{"compound": "CrAu5", "space_group": "C2/m, monoclinic", "method": "r²SCAN", "EFG tensor eigenvalue Vzz for Cr [×10²¹ V/m²]": 0.55, "quadrupole asymmetry parameter for chromium": 0.24, "magnitude of the Cr quadrupole coupling constant [MHz]": 2.00, "max. NQR freq. (Cr) [MHz]": 1.01}
{"compound": "K3Ag2MgF9", "space_group": "P4/mmm", "method": "r²SCAN", "EFG tensor eigenvalue Vzz for Ag [×10²¹ V/m²]": -5.40, "quadrupole asymmetry parameter for silver": 0.00, "EFG tensor eigenvalue Vzz for Mg [×10²¹ V/m²]": -2.01, "quadrupole asymmetry parameter for magnesium": 0.00, "magnitude of the Mg quadrupole coupling constant [MHz]": 9.67, "max. NQR freq. (Mg) [MHz]": 2.90}
{"compound": "Ba2Ac2Te5", "space_group": "Cmce, orthorhombic", "method": "r²SCAN+rVV10", "EFG tensor eigenvalue Vzz for Ba [×10²¹ V/m²]": -7.05, "quadrupole asymmetry parameter for barium": 1, "magnitude of the Ba quadrupole coupling constant [MHz]": 40.2, "max. NQR freq. (Ba) [MHz]": 23.2, "EFG tensor eigenvalue Vzz for Ac [×10²¹ V/m²]": 5.10, "quadrupole asymmetry parameter for actinium": 0.24}
{"compound": "CsTl2AcI6", "space_group": "R3, rhombohedral", "method": "r²SCAN+rVV10", "EFG tensor eigenvalue Vzz for Cs [×10²¹ V/m²]": 3.86, "quadrupole asymmetry parameter for cesium": 0.00, "magnitude of the Cs quadrupole coupling constant [MHz]": 0.320, "max. NQR freq. (Cs) [MHz]": 0.069, "EFG tensor eigenvalue Vzz for Ac [×10²¹ V/m²]": -3.42, "quadrupole asymmetry parameter for actinium": 0.00}
{"compound": "BaCu2Al3", "space_group": "Cmcm", "method": "r²SCAN", "EFG tensor eigenvalue Vzz for Ba [×10²¹ V/m²]": -10.5, "quadrupole asymmetry parameter for barium": 0.03, "magnitude of the Ba quadrupole coupling constant [MHz]": 59.7, "max. NQR freq. (Ba) [MHz]": 29.8, "EFG tensor eigenvalue Vzz for Cu [×10²¹ V/m²]": -1.76, "quadrupole asymmetry parameter for copper": 0.38}
{"compound": "RbLiTlCl3", "space_group": "P2_1/m, monoclinic", "method": "r²SCAN+rVV10", "EFG tensor eigenvalue Vzz for Rb [×10²¹ V/m²]": -2.21, "quadrupole asymmetry parameter for rubidium": 0.40, "magnitude of the Rb quadrupole coupling constant [MHz]": 7.12, "max. NQR freq. (Rb) [MHz]": 3.65, "EFG tensor eigenvalue Vzz for Li [×10²¹ V/m²]": 0.068, "quadrupole asymmetry parameter for lithium": 0.70}
{"compound": "NbS2", "space_group": "R-3m, rhombohedral", "method": "r²SCAN+rVV10", "EFG tensor eigenvalue Vzz for Nb [×10²¹ V/m²]": -7.08, "quadrupole asymmetry parameter for niobium": 0.00, "magnitude of the Nb quadrupole coupling constant [MHz]": 54.8, "max. NQR freq. (Nb) [MHz]": 9.13}
{"compound": "PbV2Cl6", "space_group": "P-31m, trigonal", "method": "r²SCAN+U+rVV10", "EFG tensor eigenvalue Vzz for Cl [×10²¹ V/m²]": -8.23, "quadrupole asymmetry parameter for chlorine": 0.40, "magnitude of the Cl quadrupole coupling constant [MHz]": 16.3, "max. NQR freq. (Cl) [MHz]": 8.35}
{"compound": "RbUH2Br8", "space_group": "P-1, triclinic", "method": "r²SCAN+rVV10", "EFG tensor eigenvalue Vzz for Rb [×10²¹ V/m²]": -3.52, "quadrupole asymmetry parameter for rubidium": 0.73, "magnitude of the Rb quadrupole coupling constant [MHz]": 11.4, "max. NQR freq. (Rb) [MHz]": 6.17, "EFG tensor eigenvalue Vzz for H [×10²¹ V/m²]": 1.78, "quadrupole asymmetry parameter for hydrogen": 0.01}
{"compound": "Ti2Nb3Mo2", "space_group": "C2/m", "method": "r²SCAN", "EFG tensor eigenvalue Vzz for Ti [×10²¹ V/m²]": -0.63, "quadrupole asymmetry parameter for titanium": 0.37, "magnitude of the Ti quadrupole coupling constant [MHz]": 3.77, "max. NQR freq. (Ti) [MHz]": 0.797, "EFG tensor eigenvalue Vzz for Mo [×10²¹ V/m²]": 4.28, "quadrupole asymmetry parameter for molybdenum": 0.32}
{"compound": "Y3RhIr2Zn2In", "space_group": "Amm2", "method": "r²SCAN", "EFG tensor eigenvalue Vzz for In [×10²¹ V/m²]": -3.53, "quadrupole asymmetry parameter for indium": 0.22, "magnitude of the In quadrupole coupling constant [MHz]": 65.8, "max. NQR freq. (In) [MHz]": 10.9}
{"compound": "Sr2CdPtO6", "space_group": "P2_1/c, monoclinic", "method": "r²SCAN", "EFG tensor eigenvalue Vzz for Sr [×10²¹ V/m²]": -4.35, "quadrupole asymmetry parameter for strontium": 0.25, "magnitude of the Sr quadrupole coupling constant [MHz]": 32.1, "max. NQR freq. (Sr) [MHz]": 5.32, "EFG tensor eigenvalue Vzz for Cd [×10²¹ V/m²]": -2.29, "quadrupole asymmetry parameter for cadmium": 0.29}
{"compound": "SmNiGe3", "space_group": "Cmmm", "method": "r²SCAN", "EFG tensor eigenvalue Vzz for Ni [×10²¹ V/m²]": -3.81, "quadrupole asymmetry parameter for nickel": 0.01, "magnitude of the Ni quadrupole coupling constant [MHz]": 14.9, "max. NQR freq. (Ni) [MHz]": 7.47}
{"compound": "LiNb3Rh4Bi4", "space_group": "I-42m", "method": "r²SCAN", "EFG tensor eigenvalue Vzz for Li [×10²¹ V/m²]": 0.027, "quadrupole asymmetry parameter for lithium": 0.00, "magnitude of the Li quadrupole coupling constant [MHz]": 0.026, "max. NQR freq. (Li) [MHz]": 0.013, "EFG tensor eigenvalue Vzz for Rh [×10²¹ V/m²]": -3.85, "quadrupole asymmetry parameter for rhodium": 0.10}
{"compound": "K3Na2SnBi3", "space_group": "Ibca", "method": "r²SCAN+rVV10", "EFG tensor eigenvalue Vzz for Sn [×10²¹ V/m²]": -6.58, "quadrupole asymmetry parameter for tin": 0.57}
{"compound": "ScCd2Sn", "space_group": "P4/mmm, tetragonal", "method": "r²SCAN", "EFG tensor eigenvalue Vzz for Sn [×10²¹ V/m²]": 21.6, "quadrupole asymmetry parameter for tin": 0.00}
{"compound": "ScCd7", "space_group": "Cmcm, orthorhombic", "method": "r²SCAN", "EFG tensor eigenvalue Vzz for Sc [×10²¹ V/m²]": -0.78, "quadrupole asymmetry parameter for scandium": 0.11, "magnitude of the Sc quadrupole coupling constant [MHz]": 4.13, "max. NQR freq. (Sc) [MHz]": 0.885}
{"compound": "La6Pd2O", "space_group": "P21/c", "method": "r²SCAN", "EFG tensor eigenvalue Vzz for O [×10²¹ V/m²]": -0.66, "quadrupole asymmetry parameter for oxygen": 0.45, "magnitude of the O quadrupole coupling constant [MHz]": 0.408, "max. NQR freq. (O) [MHz]": 0.118}
{"compound": "Sr4ZrTi3O12", "space_group": "Pmmm, orthorhombic", "method": "r²SCAN", "EFG tensor eigenvalue Vzz for Zr [×10²¹ V/m²]": -9.85, "quadrupole asymmetry parameter for zirconium": 0.14, "magnitude of the Zr quadrupole coupling constant [MHz]": 41.9, "max. NQR freq. (Zr) [MHz]": 12.5}
{"compound": "YTiCo2", "space_group": "P4/mmm, tetragonal", "method": "r²SCAN", "EFG tensor eigenvalue Vzz for Co [×10²¹ V/m²]": -1.97, "quadrupole asymmetry parameter for cobalt": 0.00, "magnitude of the Co quadrupole coupling constant [MHz]": 20.0, "max. NQR freq. (Co) [MHz]": 4.29}
{"compound": "V2CS2", "space_group": "R-3m, rhombohedral", "method": "r²SCAN+rVV10", "EFG tensor eigenvalue Vzz for V [×10²¹ V/m²]": -1.55, "quadrupole asymmetry parameter for vanadium": 0.00, "magnitude of the V quadrupole coupling constant [MHz]": 1.95, "max. NQR freq. (V) [MHz]": 0.419, "EFG tensor eigenvalue Vzz for C [×10²¹ V/m²]": 0.29, "quadrupole asymmetry parameter for carbon": 0.00}
{"compound": "La6Cu2C", "space_group": "P2_1/c, monoclinic", "method": "r²SCAN", "EFG tensor eigenvalue Vzz for Cu [×10²¹ V/m²]": 3.61, "quadrupole asymmetry parameter for copper": 0.31, "magnitude of the Cu quadrupole coupling constant [MHz]": 19.2, "max. NQR freq. (Cu) [MHz]": 9.74, "EFG tensor eigenvalue Vzz for C [×10²¹ V/m²]": 0.30, "quadrupole asymmetry parameter for carbon": 0.87}
{"compound": "CaPt2Ge2", "space_group": "C2/m, monoclinic", "method": "r²SCAN", "EFG tensor eigenvalue Vzz for Ca [×10²¹ V/m²]": -3.00, "quadrupole asymmetry parameter for calcium": 0.52, "magnitude of the Ca quadrupole coupling constant [MHz]": 2.96, "max. NQR freq. (Ca) [MHz]": 0.616, "EFG tensor eigenvalue Vzz for Ge [×10²¹ V/m²]": 9.01, "quadrupole asymmetry parameter for germanium": 0.15}
{"compound": "Y4MnIn", "space_group": "C2/m", "method": "r²SCAN", "EFG tensor eigenvalue Vzz for Mn [×10²¹ V/m²]": 0.92, "quadrupole asymmetry parameter for manganese": 0.21, "magnitude of the Mn quadrupole coupling constant [MHz]": 7.31, "max. NQR freq. (Mn) [MHz]": 2.17, "EFG tensor eigenvalue Vzz for In [×10²¹ V/m²]": 2.85, "quadrupole asymmetry parameter for indium": 0.73}
{"compound": "AgCuGe2Te4", "space_group": "Fmm2, orthorhombic", "method": "r²SCAN+rVV10", "EFG tensor eigenvalue Vzz for Ag [×10²¹ V/m²]": 1.86, "quadrupole asymmetry parameter for silver": 0.88, "EFG tensor eigenvalue Vzz for Cu [×10²¹ V/m²]": 1.80, "quadrupole asymmetry parameter for copper": 0.48, "magnitude of the Cu quadrupole coupling constant [MHz]": 9.56, "max. NQR freq. (Cu) [MHz]": 4.96}
{"compound": "BaMg2In", "space_group": "P4/nmm", "method": "r²SCAN", "EFG tensor eigenvalue Vzz for Ba [×10²¹ V/m²]": 6.70, "quadrupole asymmetry parameter for barium": 0.00, "magnitude of the Ba quadrupole coupling constant [MHz]": 38.2, "max. NQR freq. (Ba) [MHz]": 19.1, "EFG tensor eigenvalue Vzz for In [×10²¹ V/m²]": 1.88, "quadrupole asymmetry parameter for indium": 0.00}
{"compound": "MgCu5Al7", "space_group": "Imm2, orthorhombic", "method": "r²SCAN", "EFG tensor eigenvalue Vzz for Mg [×10²¹ V/m²]": -0.19, "quadrupole asymmetry parameter for magnesium": 0.04, "magnitude of the Mg quadrupole coupling constant [MHz]": 0.891, "max. NQR freq. (Mg) [MHz]": 0.267}
{"compound": "V2RhPtH", "space_group": "P4/mmm, tetragonal", "method": "r²SCAN", "EFG tensor eigenvalue Vzz for V [×10²¹ V/m²]": 1.54, "quadrupole asymmetry parameter for vanadium": 0.28, "magnitude of the V quadrupole coupling constant [MHz]": 1.93, "max. NQR freq. (V) [MHz]": 0.411, "EFG tensor eigenvalue Vzz for Rh [×10²¹ V/m²]": 3.03, "quadrupole asymmetry parameter for rhodium": 0.00}
{"compound": "SrY2Ru", "space_group": "P4/mmm, tetragonal", "method": "r²SCAN", "EFG tensor eigenvalue Vzz for Sr [×10²¹ V/m²]": -8.43, "quadrupole asymmetry parameter for strontium": 0.00, "magnitude of the Sr quadrupole coupling constant [MHz]": 62.2, "max. NQR freq. (Sr) [MHz]": 10.4, "EFG tensor eigenvalue Vzz for Y [×10²¹ V/m²]": -0.37, "quadrupole asymmetry parameter for yttrium": 0.00}
{"compound": "Ti2Mo3Si4", "space_group": "Pnma, orthorhombic", "method": "r²SCAN", "EFG tensor eigenvalue Vzz for Ti [×10²¹ V/m²]": -0.86, "quadrupole asymmetry parameter for titanium": 0.40, "magnitude of the Ti quadrupole coupling constant [MHz]": 5.11, "max. NQR freq. (Ti) [MHz]": 1.08}
{"compound": "TaVMoO6", "space_group": "P-31c", "method": "r²SCAN+U", "EFG tensor eigenvalue Vzz for Ta [×10²¹ V/m²]": 9.90, "quadrupole asymmetry parameter for tantalum": 0.00, "magnitude of the Ta quadrupole coupling constant [MHz]": 759, "max. NQR freq. (Ta) [MHz]": 163, "EFG tensor eigenvalue Vzz for V [×10²¹ V/m²]": 7.71, "quadrupole asymmetry parameter for vanadium": 0.00}
{"compound": "SrAlGeH", "space_group": "P3m1, trigonal", "method": "r²SCAN", "EFG tensor eigenvalue Vzz for Sr [×10²¹ V/m²]": 2.38, "quadrupole asymmetry parameter for strontium": 0.00, "magnitude of the Sr quadrupole coupling constant [MHz]": 17.6, "max. NQR freq. (Sr) [MHz]": 2.93, "EFG tensor eigenvalue Vzz for Al [×10²¹ V/m²]": 1.38, "quadrupole asymmetry parameter for aluminum": 0.00}